DFT results

GaY$_2$Zn$_2$ in C2/m, No. 12; r2SCAN meta-GGA; shear modulus: 40.5 GPa; modulus of elasticity: 102 GPa; Poisson coefficient: 0.26; D$_{calc}$: 5.89 g cm⁻³; B: 72.0 GPa; universal anisotropy index A^U: 0.53